First-principles data

Compound; Symmetry; Case; Theory; Remark; Result
low-cristobalite SiO2(101) carrying 4.9 single (Q³) SiOH groups per 100 Å²; -; "reaction Si-O-H* + SiCl4 → Si-O-SiCl3* + HCl (next cycle's ligand exchange; following O-H* + SiCl4 → O-SiCl3* + HCl and then O-SiCl3* + H2O → O-SiCl2(OH)* + HCl and then O-SiCl2(OH)* + H2O → O-SiCl(OH)2* + HCl and then O-SiCl(OH)2* + H2O → O-Si(OH)3* + HCl; the grafted Si is bonded to one O of the surface), 1.63 nm² supercell"; HSE06-D3(BJ)//r2SCAN+rVV10 with a CCSD(T) cluster correction; not checked against measurements; "energy change on reactant adsorption (adsorbed minus separated) -0.50 eV; energy of the separated products relative to the separated reactants -0.33 eV; energy of reaction with all products still adsorbed, relative to the isolated reactants -0.67 eV; ΔE for desorption of the volatile product 0.34 eV"
TiSi2; Fddd; P on Si's site near Si on Ti's site, with a the shortest axis and c the longest; r2SCAN meta-GGA; not checked against measurements; formation energy relative to that of off-center P on Ti's site -0.42 eV
Zr in place of one Mo atom in the top plane of the Mo(100) surface; -; -; RPBE on rescaled rev-vdW-DF2 geometries; the same calculation in rev-vdW-DF2 missed its lab check on pure metals; "Zr-for-Mo substitution energy vs. solid zirconium and molybdenum -1.19 eV; E_segr from a like site at 4.6 Å depth to this site (negative if exothermic) -1.41 eV"
Zn7MgSe8; No. 216; Zn-site K, at the 4b lattice site of an ordered alloy, with 4 selenium neighbours averaging 2.47 Å from the site, grown to favour this defect most, with potassium at a chemical potential of -2.18 eV and zinc at -1.56 eV, taking the pure elements as zero; r2SCAN with HSE06 band edges; "not converged with the cell's size; not checked against measurements"; "formation energy in the +1 charge state with the Fermi level at the valence band maximum 2.39 eV; formation energy in the -1 charge state with the Fermi level at the valence band maximum 3.02 eV; ΔH_f (E_F = E_VBM + E_g/2) 1.78 eV"
an extra He atom in amorphous MoN; -; in one cell, at the highest saddle of the easiest endless path, with nearby atoms Mo 1.77, N 1.93, Mo 2.24 Å away; r2SCAN meta-GGA; a learned potential made the glass; "Bader charge on He -0.07 e; approximate partial volume of He 6.6 Å3; displacement of the most displaced host atom (Mo) 1.03 Å"
ZnF2(110) with a single ZnF2 unit added; -; ligand transfer F* + TiCl4 → Cl* + TiFCl3, which hands Cl to the added Zn atom (originally bonded to 5 F), 1.65 nm² surface cell; rev-vdW-DF2//r2SCAN+rVV10; "not checked against measurements; the product has a lower form"; ΔE_reaction, most strongly bound state found to noninteracting products 1.21 eV
free-standing (001) slab of tetragonal (P42/nmc) ZrO2 with 6 cation layers; -; indexing cell 3.6 Å × 3.6 Å × 5.2 Å, NH3 uptake of 1 per 26 Å² per side; r2SCAN on r2SCAN+rVV10 geometries; "not checked against measurements; the film left that phase as it relaxed, and what it became depends on the search; the bare film is only metastable"; average adsorption energy E_ads per NH3 molecule, referenced to the clean slab (negative if favourable) -1.286 eV
aqueous conversion of [Cr(C2H8N2)2(H2O)2]³⁺ (octahedral, quartet, ligand bound by 4 amine N) to [Cr(C2H8N2)(C2H9N2)(OH)(H2O)2]³⁺ (octahedral, quartet, ligand bound by 3 amine N, protonated at amine N); -; "balanced by liquid water; ligand, in any protonation state: ethylenediamine"; PBE0-D3(BJ)/SMD//B3LYP-D4 with no outer waters; not checked against measurements; standard Gibbs energy difference (products − reactants) at 25 °C 13.4 kJ/mol
HF-mediated Sn–O bond scission in aqueous Sn(OH)3-OSn(OH)2CH3 (a molecular model of a tin-oxo photoresist); -; 3 additional explicit H₂O, etchant at 1 mol L⁻¹, path starting with binding of the new group at the metal center; LC-ωPBE-D3(BJ)/SMD//B3LYP-D4; "this method missed its lab check; includes the metal's uptake of water; the metal may hold too few waters; forms with a further bridge, which can be much lower, were left out"; "G(reactant complex) − G(separated reactants) at 25 °C -46.3 kJ/mol; free energy of TS1 (Sn–F formation with H transfer) relative to the isolated reactants at 25 °C -13.7 kJ/mol; Gibbs free energy change from the separated reactants to the bond-intact intermediate bearing a new non-water ligand on the metal center at 25 °C -69.2 kJ/mol; Gibbs energy of the Sn–O cleavage transition state (TS2) at 25 °C measured from the reactants at infinite separation -32.3 kJ/mol; ΔG(separated reactants → product complex) at 25 °C -61.3 kJ/mol"
beta-Si3N4; -; Si-site Mg neighboring Si-site Ti, total spin moment of 1 μB in the +1 charge state and 0 μB in the 0 charge state; r2SCAN meta-GGA; "the spin is unsure; one charge would lose its carrier to a band; depends on the cell's size; such values missed their lab check"; photoluminescence linewidth at 0 K for recombination of a conduction-band electron with the defect in charge state +1 0.43 eV
BeSe; No. 216; fully relaxed (111)[1-10] shear deformation; RPBE; the same calculation in r2SCAN missed its lab check; ideal shear strength (first maximum of the true stress) 9.64 GPa
the gas-phase ligand exchange SnCl2 + AlH(CH3)2 → SnHCl + Al(CH3)2Cl; -; -; ωB97X-D3(BJ); -; "molar reaction entropy Δ_rS at T = 298 K and p = 1 bar 0.9 J/(mol K); reaction zero-point energy change ΔE_ZPE -0.5 kJ/mol"
transition state in the aqueous oxidation of the Ge-Si bond of Ge(SiH3)3-SiH3 (a cluster model of SiGe) by H2O2 with HCl; -; "3 further explicit waters, etchant at 1 mol/L, its parts already together, one-step oxidation; at this point: Ge-O forms, Si-O forms, Ge-Si breaks, O-O breaks and H transfer"; B3LYP-D4/C-PCM; -; "d(Ge–Si) for the bond to the leaving group 2.500 Å; magnitude of the imaginary wavenumber 584 cm⁻¹; germanium–oxygen separation along the forming bond 2.653 Å; ∠(incoming group···central atom–leaving group) 50 deg"
c-BN; -; interstitial Ag atom, μ_i = μ_i(pure element) for every species; r2SCAN with HSE06 band edges; "a lower state may be missing; not converged with the cell's size; the guest may have taken a host atom's site; not checked against measurements"; "ΔH_f (E_F = E_VBM + E_g/2) 19.68 eV; thermodynamically stable charge state at E_F = E_VBM + E_g/2 1 e"
Ge(001) surface with a 2×1 surface unit cell and Cl termination; -; "reaction SiH4(g) + Cl* → SiH3* + HCl(g) (exchange with a surface group; the two bonds swap partners) at a surface Sn atom next to Ge, 2.56 nm² surface cell"; r2SCAN+rVV10; -; d_Si-Sn (new bond, final state) 2.59 Å
zinc-blende InP; F-43m; N on P's site next to a vacancy of In, charge -2, spin 1/2, about Cs symmetry, nucleus: P with 4 In at 2.56 to 2.58 Å, 4.06 Å from the atom with the most spin, mean of 2 alike; HSE06 hybrid DFT; the isotropic part lacks core polarization; "smallest-magnitude principal value of the ³¹P hyperfine tensor 21.0 MHz; intermediate-magnitude principal value of the ³¹P hyperfine tensor 21.6 MHz; strongest principal phosphorus-31 hyperfine coupling 65.1 MHz"
ZrHfO4; No. 7; Hf-site Al, total spin moment of 1 μB in the 0 charge state and 0 μB in the -1 charge state; HSE06 hybrid DFT; "the same atoms are lower as another defect; the host also self-traps holes; from an extrapolated curve; such barriers missed their lab check, and real ones can be far lower"; "classical hole capture barrier at charge -1 from the configuration coordinate diagram 0.01 eV; hole capture barrier from Marcus theory (initial charge state -1) 0.02 eV"
4H-SiC; -; Si-site Mg neighboring a Si-site vacancy, Si(k) and Si(k) sites, total magnetization 1 μ_B (q = +1) and 0 μ_B (q = 0); DD-r2SCAN; "the spin is unsure; may be a broken-symmetry spin state; the same atoms are lower as another defect; such values missed their lab check"; "vertical luminescence energy for conduction-band electron capture, initial defect charge +1 2.58 eV; vertical excitation energy from the defect level to the CBM, initial charge state 0 3.36 eV; vertical PL energy, valence band hole captured by the defect at q = 0 0.14 eV; vertical optical transition energy for hole ionization at q = +1 0.92 eV"
gas-phase dissociative ionization e⁻ + WO(NMe2)2 → WO(NMe2) + NMe2⁺ (rearranged) + 2 e⁻; -; -; PBE0-D3(BJ)//ωB97X-D3(BJ); not checked against measurements; 0 K thermochemical limit for the reaction 9.88 eV
one Ga adatom on free-standing monolayer h-BN with a four-atom hole (one N and its three neighbours) whose 6 rim atoms each carry one H; -; adsorbed state, relaxed; r2SCAN+rVV10; -; nearest-neighbor Ga–H distance 2.72 Å
clean germanium (001) surface with a 2×1 reconstruction; -; "reaction GeH3Cl(g) → GeH3* + Cl* (dissociative adsorption; the two halves go to facing atoms of two dimer rows) at whichever two nearby dimer atoms give the lowest path (bare Ge and bare Ge), 2.56 nm² surface cell"; RPBE//r2SCAN+rVV10; not checked against measurements; "energy of adsorption before reaction, with negative values for bound states 0.10 eV; E(product) − E(separated reactants) -0.82 eV; ΔE_rxn from the separated reactants to the product, at the most favourable site found -1.11 eV"
the reaction MoP(PF3)3* → Mo(PF3)3* + P* on Mo/N-terminated β-Mo2N(001); -; -; RPBE//rev-vdW-DF2; this method puts whole depositions too far uphill; ΔE_r (each adsorbed species calculated separately) 0.10 eV
amorphous gallium-zinc oxide (1:1 Ga:Zn); -; "Ga atom (bonded to 5 O; 3.86 Å from the defect) at an O vacancy (charge 0; the missing O was bonded to 1 Ga and 3 Zn; nearest metals Zn at 1.4 Å, Zn at 1.8 Å, Zn at 2.1 Å, Ga at 2.2 Å and Ga at 3.5 Å)"; r2SCAN meta-GGA; "such values missed their lab check; a learned potential made the glass"; "C_Q (e²qQ/h) of ⁷¹Ga -22.0 MHz; quadrupolar asymmetry 0.77"
gaseous MoCl2(CO)2; -; name: dicarbonyldichloromolybdenum; binary-encounter-Bethe (BEB) theory on G0W0 levels//ωB97X-D3(BJ); not checked against measurements; "peak total electron-impact ionisation cross-section 17.9 Å²; energy of the electron-impact ionisation cross-section maximum 76 eV"